Computed values

cubic Ru$_{3}$Fe (space group #221) was studied in r2SCAN meta-GGA, where its crystallographic density D$_{x}$ equals 11.28 g/cm³, its energy above the lowest-energy combination of other phases equals 176 meV/atom, its cohesive energy (E$_{coh}$) equals 5.71 eV/atom and its Fermi-level density of states equals 0.82 per eV per atom. NdInVN3 (space group Cmcm) was studied in r2SCAN meta-GGA (remark: 4f moments left out), where its net magnetization equals 0.00 Bohr magnetons per atom. Within r²SCAN+rVV10, Ra2Sr2Ag2PbBi2Te6 (space group R-3m) is found to have a formation energy of -1.10 eV/atom. Within r2SCAN meta-GGA, cubic Co$_{7}$Ge (space group #229) is found to have a min(E$_{non}$-FM) − E$_{FM}$ of 123 meV per magnetic atom. Within r²SCAN+DMFT at 600 K with a fixed double counting, paramagnetic, Li8Fe7CoAs8 (space group P-4m2) (double counting: fixed, bands: r2scan, kelvin: 600) is found to have a paramagnetic DMFT band gap of 0.0 eV, a DMFT long-time local moment along one axis in the paramagnetic state, maximum over sites of 1.00 μB and a maximum root-mean-square z component of the instantaneous local moment in DMFT of 2.09 μB. monoclinic Au$_{3}$YP$_{2}$ (space group #12) was studied in r²SCAN+rVV10, where its net magnetization equals 0.00 Bohr magnetons per atom. Within r²SCAN+DMFT at 600 K with a fixed double counting, paramagnetic, hexagonal Mn$_{3}$WTaSi (space group #186) (double counting: fixed, bands: r2scan, kelvin: 600) is found to have a paramagnetic DMFT band gap of 0.0 eV, a DMFT long-time local moment along one axis in the paramagnetic state, maximum over sites of 0.88 μB and a maximum root-mean-square z component of the instantaneous local moment in DMFT of 2.10 μB. Within r2SCAN meta-GGA, orthorhombic Al$_{9}$Mn$_{2}$ (space group #38) is found to have a rigidity modulus of 63 GPa and a Young's modulus of 154 GPa.